Crystal & Case & Theory & Remark & Result \\
\hline
initially bare Si(100), with buckled dimers (p(2×2)), then modified (added HBr: 5.1 per nm²) & recoil ejection of SiH2 from the surface, kick along the outward normal to the group SiH2 as a whole, which has 2 Si-Si bonds to the surface and whose Si lies 2.05 Å below the highest atom, 1.18 nm² cell at 0 K & HSE06 on r2SCAN geometries & the same calculation in r2SCAN missed its lab check on differences between elements' cohesive energies & unrelaxed removal energy of neutral SiH$_{2}$ (all atoms fixed) 5.10 eV \\
bare monoclinic HfO2(-111) & recoil ejection of Hf from the surface, kick 50° from the outward normal at a random open azimuth to the Hf atom, which has 6 Hf-O bonds to the surface and lies 0.91 Å below the highest atom, 1.31 nm² cell at 0 K & r2SCAN+rVV10 on r2SCAN geometries & not checked against measurements & energy required to fully detach neutral Hf without re-optimisation of any atomic positions 24.94 eV \\